Simulation summary

non-crystalline InGaZnO4 formed by cooling at 270 kelvin per picosecond, O atom (neighbours Ga at 1.79 Å (which has 4 O), Ga at 1.82 Å (4 O), In at 2.55 Å (4 O); 2.3 Å from the defect) at an O vacancy (charge 0; the missing O was bonded to 2 In and 1 Ga; nearest metals In at 1.0 Å, In at 2.2 Å, Ga at 2.9 Å, Ga at 3.4 Å and Zn at 3.7 Å) / HSE06 ΔSCF on r2SCAN geometries (remark: not checked against measurements; a learned potential made the glass; the structure isn't a minimum in HSE06) / ΔBE(O 1s) relative to the O mean in the defect-free film -0.12 eV
cubic Te1 Zn1 (F-43m), Zr(Zn), using elemental reference phases for the atomic chemical potentials / r2SCAN+rVV10 with HSE06 band edges (remark: not checked against measurements) / defect formation energy with E_F halfway between the VBM and CBM 0.98 eV / preferred defect charge q with the electron chemical potential at mid-gap 1 e
amorphous phase of In-Ga-Zn-O with 1:1:4 cation stoichiometry, O atom (bonded to 1 In and 3 Zn; 2.83 Å from the defect) at an O vacancy (charge 0; the missing O was bonded to 1 In and 3 Zn; nearest metals Zn at 1.5 Å, Zn at 1.7 Å, In at 1.9 Å, Zn at 2.5 Å and Zn at 3.6 Å) / HSE06 on r2SCAN geometries (remark: such values missed their lab check; a learned potential made the glass) / oxygen-17 quadrupolar coupling C_Q 0.51 MHz
cubic Y2O3 (Ia-3), N(O), minimum-energy configuration at every charge state / DD-r2SCAN (remark: not checked against measurements) / charge-state -1 relaxation volume, Fermi level pinned to the valence band edge 4.0 Å³ / relaxation volume for q = -1, E_F at the CBM -0.6 Å³ / lowest (most negative or least positive) strain derivative of the formation energy among defect orientations, (001) biaxial tension, charge state -1, Fermi level at the valence band maximum -45 meV/% / max. slope of formation energy vs. (001) biaxial tensile strain across orientational variants of the defect, q = -1, E_F = VBM -35 meV/% / rate of change of the formation energy with uniaxial-stress tensile strain along [110], q = -1, Fermi energy at the valence band edge, lowest value over orientations -29 meV/% / max. dE_f/dε over orientations (uniaxial stress ∥ [110], tensile ε > 0, q = -1, E_F = E_VBM) -3 meV/%
L10 PtZn / GGA-PBEsol (remark: not checked against measurements) / ħ²ω_p² (Drude, E ∥ a) 45.4 eV² / cc component of the squared intraband plasma frequency, (ħω_p,cc)² 77.8 eV²
Cu (Fm-3m), Mg-H pair (Mg on Cu's site and interstitial H), 108-site supercell, 4.01 Å apart, sharing 1 host neighbour, H beside 6 Cu / r²SCAN / change in total relaxation volume on association of the two defects 0.3 Å³ / largest shift in position of any host atom 0.06 Å / net Bader charge of magnesium 1.53 e / minimum Mg-Cu distance 2.56 Å / displacement of Mg from the ideal lattice site 0.01 Å / net Bader charge of hydrogen -0.28 e
gaseous [Mg(OtBu)2]2 / PBE0-D3(BJ) / permanent dipole moment 0.04 D / E(HOMO) -6.69 eV / calculated HOMO-LUMO energy gap 5.93 eV / zero-point vibrational energy 1321.3 kJ/mol / molar entropy under standard conditions of pressure, 298 K 833 J/(mol K) / harmonic IR peak position of the most intense band 1280 1/cm
rutile-type TiO2 with 1 Ge substituted for Ti per 8 formula units, pseudomorphic (110) layer on RuO2, SG Cm, ideal rutile axes a ≤ b, monodomain, 0 K, const. strain / GGA-PBEsol (remark: the same calculation in r2SCAN+rVV10 missed its lab check; for one orientation of the dopants; seems to include a switch that may be irreversible; the cell is polar, so this may be a frozen ferroelectric's response; r2SCAN+rVV10 missed a lab check of how strain shifts anatase's soft mode; undoped rutile TiO2 comes out much too soft) / induced out-of-plane polarisation at a field of 1 MV/cm, in the softer sense 16.19 μC/cm² / dielectric energy storage density under 1 MV/cm perpendicular to the film for the softer field sign 5.21 J/cm³
the gas-phase dissociative ionization e⁻ + CoCl2(PMe3) → CoCl(PMe3)⁺ + Cl + 2 e⁻ / B2GP-PLYP-D3(BJ)//ωB97X-D3(BJ) (remark: not checked against measurements) / 0 K thermochemical threshold energy 10.50 eV
amorphous Si2N2O network, one Ar atom, guest in the most stable position of one cell, its centre 2.65 Å from the nearest atom of the empty glass, nearest guest–host pair Ar–N at 2.79 Å / r2SCAN+rVV10 (remark: not checked against measurements; a learned potential made the glass; bonds of the glass change; counted from a lower form of the glass) / E_sol (vs. free gas, < 0 if bound) 0.27 eV / zero-point energy (ZPE) contribution to the energy of solution 0.03 eV
bare (110) face of GaAs, surface Ga atom (bonded to 3 As, and to Cl of the adsorbate; 0.5 Å below the adsorbate-free surface's top heavy atom) beside intact adsorbed HfCl4, coverage = 0.74/nm2 / PBEsol ΔSCF on r2SCAN+rVV10 geometries (remark: its lab check passed, but had no case like this; its calibration, in a metal, may not carry over) / Ga 2p3/2 XPS binding energy referred to the vacuum level of the surface before adsorption and calibrated to a single measured peak 1121.84 eV
the reaction Mo(CH2CHCH2)Cp(CO)2* + O* → Mo(CH2CCH2)Cp(CO)2* + OH* on Mo(111) / harmonic transition-state theory on r2SCAN+rVV10//rev-vdW-DF2 (remark: the same calculation in rev-vdW-DF2 missed its lab check on barriers) / log10(k_f/s⁻¹) at 200 °C, per site at unit coverages 1.2 / log10(k_f/s⁻¹) at 300 °C, per site at unit coverages 3.3 / log10(k_f/s⁻¹) at 400 °C, per site at unit coverages 4.8 / log10 of the site-normalized backward rate constant in s⁻¹ at unit coverages, 300 °C -4.3
full-Heusler LuNi2Sn, r²SCAN geometry / HSE / specific Sharvin conductance, (001) plane 0.528 ×10¹⁵ S/m² / specific Sharvin conductance, (110) plane 0.574 ×10¹⁵ S/m² / specific Sharvin conductance, (111) plane 0.596 ×10¹⁵ S/m²
CoSi2-on-CoSi2(111) thermal ALD (Si termination, (TMEDA)CoCl2 first, SiH3N(CH3)2 second), doses: 10 Pa for 2 s then 100 Pa for 10 s, with 5 s purges, tmeda: tetramethylethylenediamine / a mean-field microkinetic model on rev-vdW-DF2 (worse than guessing on published processes) (remark: this model missed its lab check; growth from the precursor alone may be false; the precursor already loosens a ligand as it lands; the model has no sink for the precursor's carbon, so any that stays limits growth; some by-products' volatility is assumed; saturation is unsure, as dense layers rebuild the surface; self-limited growth; the amount may depend on the film's assumed reach; the cycles swing, perhaps falsely, and their mean is taken) / net Co deposition per ALD cycle at 200 °C 2.5 atoms/nm² / net Si deposition per ALD cycle at 200 °C 3.6 atoms/nm²
SnCl4 on the 2×1 reconstructed Si(100) surface terminated by one H per dimer atom, adsorbed without dissociation, 0.85/nm² / r2SCAN+rVV10 (remark: at best metastable, as a reacted form is lower in r2SCAN+rVV10) / substrate deformation energy E_def,sub 0.02 eV / E(adsorbate in adsorbed geometry) − E(relaxed free adsorbate) 0.01 eV / E_int between the deformed adsorbate and surface -0.41 eV / non-local van der Waals contribution to the adsorption energy -0.33 eV / change in zero-point energy upon adsorption 0.01 eV / highest harmonic wavenumber of the adsorbate 394 1/cm
gaseous SiI2⁺, doublet, cation of: diiodosilylene / ωB97X-D3(BJ) / Si–I distance (center to ligand) 2.325 Å / iodine–silicon–iodine angle 123 °
hexagonal Al1 C1 Ti2 (P63/mmc), V_Ti–H complex, H–Ti coordination number 3, V_Ti rearranged to V_Al + Al_Ti / r²SCAN (remark: not checked against measurements; the lone vacancy reconstructs, with one Al atom moved from its own site to a site of Ti) / E_b of interstitial H to the vacancy (no ZPE, E_b > 0 for attraction) 0.81 eV / binding energy E_b between the vacancy and the H interstitial (zero-point vibrations included, positive if binding is favourable) 0.85 eV
amorphous phase of In-Ga-Zn-O with 2:1:1 cation stoichiometry, O atom (bonded to 2 In and 1 Ga at 1.85 to 2.07 Å), defect-free, melt-quenched sample 1 / HSE06 on r2SCAN geometries (remark: such values missed their lab check; a learned potential made the glass) / oxygen-17 quadrupolar coupling C_Q 4.95 MHz
adsorbed SiCl + adsorbed H → adsorbed HCl + adsorbed Si over Rh(111) / optB88-vdW//rev-vdW-DF2 (remark: the same calculation in rev-vdW-DF2 missed its lab check; only an estimate, as no saddle converged) / ΔE‡ from the separately adsorbed reactants 1.58 eV
alpha-quartz SiO2 (P3221), B on Si's site next to a vacancy of O, net spin 0 μB at charge +1 and 1 μB at charge 0, in a metastable form at charge +1 / DD-r2SCAN (remark: the carrier changes its orbital on the way; from an extrapolated curve; such barriers missed their lab check, and real ones can be far lower) / height of the crossing point above the initial-state minimum in the configuration coordinate diagram, electron capture at q = +1 0.37 eV
β-Si3N4, Ti(Si), minimum-energy configuration at every charge state / HSE (remark: the supercell may bias an open shell's anisotropy; not checked against measurements) / formation energy change ΔE_form at the VBM for defect charge -1 and a -1.5% hydrostatic change in cell volume 235 meV / formation energy change ΔE_form at the VBM for defect charge -1 and a +1.5% hydrostatic change in cell volume -235 meV / change in defect formation energy at -2% biaxial strain in the (001) plane for charge state -1, with the Fermi level at the VBM 307 meV / change in defect formation energy at +2% biaxial strain in the (001) plane for charge state -1, with the Fermi level at the VBM -388 meV / formation energy at -1% strain under [100] uniaxial stress relative to the unstrained crystal, charge state -1, energetically most favourable orientation, Fermi level at the valence band maximum 18 meV / formation energy at +1% strain under [100] uniaxial stress relative to the unstrained crystal, charge state -1, energetically most favourable orientation, Fermi level at the valence band maximum -98 meV
Co-doped tetragonal (P42/nmc) Hf0.5Zr0.5O2 with Co on 9.38% of cation sites and compensating vacancies on 4.69% of O sites, relaxed lattice parameters and positions (zero stress), one Zr15Hf14Co3O61 SQS, no configurational averaging / r2SCAN+rVV10 (remark: not checked against measurements; the tetragonal cell is distorted, and is tetragonal only on average) / one third of the trace of the optical dielectric tensor 4.88
the gas-phase reaction [WBr5]2 → 2 WBr5 / a collision-limit estimate on r2SCAN-D4//PBE0-D3(BJ) (remark: not checked against measurements; a ground state's spin is unsure; spin-orbit coupling is treated only roughly; at the collision or kT/h limit) / upper-bound log10 k(p→∞) at 200 °C, with k in s⁻¹ 13.0 / upper-bound log10 k(p→∞) at 300 °C, with k in s⁻¹ 13.1
the transition state of the gas-phase abstraction SiHF3 + H → SiF3 + H2, doublet path / ωB97X-D3(BJ) / imaginary frequency magnitude 1337 1/cm / Hirshfeld group charge Q of the atoms originating from the first reactant 0.00 e / sum of atomic spin populations over the first reactant 0.47
amorphous phase of In-Ga-Zn-O with 2:2:1 cation stoichiometry, Ga atom (bonded to 4 O at 1.82 to 2.00 Å), defect-free, melt-quenched sample 5 / r2SCAN with semicore states (remark: such values missed their lab check; a learned potential made the glass) / C_Q (e²qQ/h) of ⁷¹Ga 27.0 MHz
gaseous InMe2(O2CH), name: (formato)dimethylindium / ωB97M-V//ωB97X-D3(BJ) / C 2p contribution to the orbital from which the electron is removed in vertical ionisation 78 % / In 5p contribution to the orbital from which the electron is removed in vertical ionisation 10 % / H 1s contribution to the orbital from which the electron is removed in vertical ionisation 5 % / r_rms of the orbital vacated on vertical ionisation 2.1 Å
OH group replacing one Se atom in a suspended 1T-HfSe2 monolayer / rev-vdW-DF2 (remark: depends on the cell's size; not checked against measurements) / formation energy when neutral (from O2 gas, H2 gas and solid Se) -2.10 eV
hcp-Ru STGB (10-11)[1-210] with Cl solute, Ru-site substitution, d = 1.4 Å from the GB plane, GB area per solute 0.66 nm² / r²SCAN (remark: this method missed its lab check) / solute binding energy relative to a substitutional site in bulk Ru, negative if bound -0.28 eV
gaseous TeH(NEtMe), name: (ethylmethylamido)hydridotellurium / B2GP-PLYP-D3(BJ)//ωB97X-D3(BJ) (remark: not checked against measurements) / vertical ionization potential 8.20 eV / adiabatic electron affinity for forming the anion as weakly bound fragments 0.59 eV / VDE of the anionic complex of weakly interacting fragments 2.26 eV
Mn at the Σ11 (113)[1-10] symmetric tilt grain boundary in fcc Ir, one solute atom per 0.86 nm² / RPBE (remark: only its sign in r2SCAN was checked against measurements) / Rice-Wang strengthening energy per solute atom (positive = strengthening, negative = embrittling), solute left at its as-cleaved site -0.11 eV
regular Si-Si bond near the nitrided SiO2/Si(001) interface, 1.2 Å into the Si from interface 1, total charge 0, reaction: Si-Si + H2S → Si-SH + H-Si / r2SCAN + harmonic transition-state theory (remark: one path at one site in one model; only H's modes are counted; no tunnelling; not checked against measurements) / KIE (k_H/k_D) of the forward reaction at 125 °C 2.6 / KIE (k_H/k_D) of the forward reaction at 400 °C 2.0 / k_H/k_D for the reverse reaction at 125 °C 1.8 / k_H/k_D for the reverse reaction at 400 °C 1.6
RhSi (Pnma), N migration by the interstitial mechanism, at the highest saddle for diffusion in three dimensions, N next to 2 Si and 2 Rh / r²SCAN / net Bader charge of nitrogen -1.76 e / QTAIM atomic basin volume of N 10.2 Å³